{"compound": "gas-phase protolysis Si(CH3)3(N(CH3)2) + CH3OH → Si(CH3)3(OCH3) + HN(CH3)2", "method": "PW6B95-D3(BJ)//ωB97X-D3(BJ)", "remark": "the same calculation in ωB97M-V missed its lab check on activation energies", "enthalpy of activation at 298 K (singlet pathway, from separated reactants) [kJ mol⁻¹]": 73.8}